Computed values

Q: What does HSE06 give for LiLuS2 (1 0 1) (I41/amd) (9.5 Å film)?
A: The computed smallest direct gap is 3.661 eV.

Q: What does r2SCAN give for Zr6N6TeS2 (P-31m)?
A: The density is 5.918 g/cm³, the mean distance to the nearest neighbour is 2.282 Å, the lattice constant a is 6.325 Å, the lattice constant c is 6.667 Å, the mean distance from Te to its 18 nearest neighbours is 3.282 Å and the mean distance from S to its 18 nearest neighbours is 3.270 Å.

Q: What does PBEsol give for the neutral bromine vacancy (5-fold site) in ordered CsBr0.6I0.4 (C2/m) (30-atom cell, from the pure elements)?
A: The formation energy is 3.98 eV.

Q: What does HSE12s give for a neutral silicon-on-germanium antisite (site 4 of 7) in Ge7Si4C (Cm) (36-atom cell)?
A: The density of states within about 0.4 eV of the Fermi level is 0.041 states/eV per atom.

Q: What does rev-vdW-DF2 give for ZrPdSn (0 1 0) (Pnma) (4.5 Å film) (remark: doubtful: it includes the strain energy of another functional's geometry)?
A: The surface energy is 1.19 J/m2.

Q: What does r2SCAN give for NbPd8 (1 0 0) (I4/mmm) (4.1 Å film)?
A: The mean distance to the nearest neighbour is 2.660 Å, the distance between the film's outermost nuclei is 2.652 Å and the shortest distance between two atoms is 2.591 Å.

Task: estimate the PBEsol result for Ti7Mn2 (C2/m).
Answer: elastic Debye temperature 432.9 K

Q: What does EV93 give for a tantalum-for-vanadium substitution in NiVO4 (Imma) (1 in 6)?
A: The net spin moment of the cell is 5.991 μB and the largest spin moment on one atom is 0.781 μB.

Q: What does r2SCAN give for CaMg2Hg3O6 (C2/m)?
A: The static dielectric constant is 8.0.

Q: What does HSE12s give for KTlPb2Br6 (R3)?
A: The computed widest gap near the Fermi level is 3.131 eV and the computed gap between filled and empty levels is 3.131 eV.

Task: estimate the HSE06 result for the neutral silicon vacancy (site 3 of 5) in Si5C3 (P3m1) (32-atom cell, Si-rich) (remark: doubtful: it includes the strain energy of another functional's geometry).
Answer: formation energy -2.07 eV

Q: What does r²SCAN+rVV10 give for a cadmium-for-magnesium substitution (next to 3 Ir and 5 Rh) in Mg4IrRh3 (R-3m) (1 in 16) (remark: doubtful: it includes the strain energy of another functional's geometry)?
A: The substitution energy is 0.98 eV.

Task: estimate the PBEsol result for an antimony-for-chromium substitution (8-fold site) in Mo4Cr3 (I4/mmm) (1 in 15) (remark: doubtful).
Answer: substitution energy 1.11 eV

Q: What does HSE06 give for GaAl4P4As (I-4)?
A: The computed widest gap near the Fermi level is 2.238 eV and the computed gap between filled and empty levels is 2.238 eV.

Q: What does r2SCAN give for neutral carbon in an interstitial position in CaTaGe (P4/nmm) (24-atom cell)?
A: The density of states within about 0.4 eV of the Fermi level is 0.243 states/eV per atom.

Q: What does HISS give for the (100) surface of Hf2WTiO8 (Cmm2) (10.0 Å film)?
A: The ionization potential is 5.83 eV.

Task: estimate the N12 result for the (010) surface of Fe5Si (Cmmm) (11.8 Å film) (remark: doubtful: it includes the strain energy of another functional's geometry).
Answer: surface energy 3.03 J/m2

Q: What does r2SCAN give for the neutral platinum vacancy (next to 6 Ag and 6 Pt) in Pt7Ag5 (C2/m) (36-atom cell)?
A: The mean outward shift of the defect site's first shell of neighbours is -0.035 Å and the largest shift of a host atom is 0.079 Å.

Task: estimate the PBEsol result for the (10-11) surface of Fe3Ga2 (R-3m) (12.5 Å film).
Answer: surface energy 1.93 J/m2

Q: What does HSE06 give for Ni3Pd3AgBi (Amm2) (remark: doubtful)?
A: The formation energy is -0.20 eV/atom.

Q: What does r²SCAN+rVV10 give for a lead-for-tin substitution in SrSn2 (P-3m1) (1 in 18)?
A: The substitution energy is 0.19 eV.

Task: estimate the PBEsol result for YSc4N5 (1 0 0) (C2/m) (18.6 Å film).
Answer: computed band gap 0.23 eV

Task: estimate the r2SCAN result for a neutral Si vacancy (3-fold site) in Zr3Ni2Si4 (C2/m) (27-atom cell).
Answer: mean outward shift of the defect site's first shell of neighbours 0.074 Å and largest shift of a host atom 0.385 Å

Q: What does PET-OMAD-S+D3(BJ) (machine-learned potential) give for a silicon-for-carbon substitution (5-fold site) in dimagnesium tricarbide (Mg2C3) (C2/m) (1 in 36)?
A: The substitution energy is 2.23 eV.